Computed values

Crystal  Symmetry  System  Functional  Shortest chlorine-copper distance [angstrom]  Cl off-site displacement [angstrom]
Cu  Fm-3m  Ni-Cl pair (Ni on Cu's site and Cl on Cu's site), 108-site supercell, 4.41 Å apart, on lattice sites 4.37 Å apart, sharing 2 host neighbours  r²SCAN  2.60  0.03